DFT results

r2SCAN+rVV10 gives Cs3RbZn2Cl8 (P-3m1) a zz component of the Rb electric-field-gradient tensor in its principal axis system of -3.83 ×10²¹ V/m², a quadrupole asymmetry parameter for rubidium of 0.00, a Rb quadrupolar coupling magnitude of 12.4 MHz, a highest NQR transition frequency for Rb of 6.18 MHz, a zz component of the Zn electric-field-gradient tensor in its principal axis system of -3.56 ×10²¹ V/m² and a quadrupole asymmetry parameter for zinc of 0.00.
r2SCAN+U predicts that α′-NaV₂O₅ has a zz component of the Na electric-field-gradient tensor in its principal axis system of -0.65 ×10²¹ V/m², a quadrupole asymmetry parameter for sodium of 0.64, a Na quadrupolar coupling magnitude of 1.64 MHz, a highest NQR transition frequency for Na of 0.874 MHz, a zz component of the V electric-field-gradient tensor in its principal axis system of 5.25 ×10²¹ V/m² and a quadrupole asymmetry parameter for vanadium of 0.54.
r²SCAN gives tetragonal Ti₂Fe₃Al (P4/mmm, #123) a zz component of the Ti electric-field-gradient tensor in its principal axis system of 0.27 ×10²¹ V/m², a quadrupole asymmetry parameter for titanium of 0.00, a Ti quadrupolar coupling magnitude of 1.59 MHz, a highest NQR transition frequency for Ti of 0.340 MHz, a zz component of the Al electric-field-gradient tensor in its principal axis system of -1.06 ×10²¹ V/m² and a quadrupole asymmetry parameter for aluminum of 0.00.
r²SCAN gives orthorhombic lithium dihydrogen arsenate (LiH₂AsO₄) (Pna2₁, #33) a zz component of the Li electric-field-gradient tensor in its principal axis system of -0.079 ×10²¹ V/m², a quadrupole asymmetry parameter for lithium of 0.13, a Li quadrupolar coupling magnitude of 0.076 MHz, a highest NQR transition frequency for Li of 0.038 MHz, a zz component of the As electric-field-gradient tensor in its principal axis system of -8.94 ×10²¹ V/m² and a quadrupole asymmetry parameter for arsenic of 0.63.
r²SCAN predicts that tetragonal SrMg₂Ga₂ (I4/mmm, #139) has a zz component of the Sr electric-field-gradient tensor in its principal axis system of 3.48 ×10²¹ V/m², a quadrupole asymmetry parameter for strontium of 0.00, a Sr quadrupolar coupling magnitude of 25.7 MHz, a highest NQR transition frequency for Sr of 4.28 MHz, a zz component of the Mg electric-field-gradient tensor in its principal axis system of -0.34 ×10²¹ V/m² and a quadrupole asymmetry parameter for magnesium of 0.00.
r²SCAN gives tetragonal La₂YAg₅ (I4/mmm, #139) a zz component of the La electric-field-gradient tensor in its principal axis system of -10.3 ×10²¹ V/m², a quadrupole asymmetry parameter for lanthanum of 0.00, a La quadrupolar coupling magnitude of 51.2 MHz, a highest NQR transition frequency for La of 11.0 MHz, a zz component of the Y electric-field-gradient tensor in its principal axis system of -1.46 ×10²¹ V/m² and a quadrupole asymmetry parameter for yttrium of 0.00.
r2SCAN+U gives rhombohedral Ni₂ScAsO₆ (R3, #146) a zz component of the Sc electric-field-gradient tensor in its principal axis system of 0.70 ×10²¹ V/m², a quadrupole asymmetry parameter for scandium of 0.00, a Sc quadrupolar coupling magnitude of 3.73 MHz, a highest NQR transition frequency for Sc of 0.799 MHz, a zz component of the As electric-field-gradient tensor in its principal axis system of 0.90 ×10²¹ V/m² and a quadrupole asymmetry parameter for arsenic of 0.00.
r2SCAN+rVV10 gives monoclinic FrCdSbTe₃ (P2₁/m, #11) a zz component of the Fr electric-field-gradient tensor in its principal axis system of -8.84 ×10²¹ V/m², a quadrupole asymmetry parameter for francium of 0.69, a zz component of the Cd electric-field-gradient tensor in its principal axis system of -2.51 ×10²¹ V/m², a quadrupole asymmetry parameter for cadmium of 0.46, a zz component of the Sb electric-field-gradient tensor in its principal axis system of -7.93 ×10²¹ V/m² and a quadrupole asymmetry parameter for antimony of 0.13.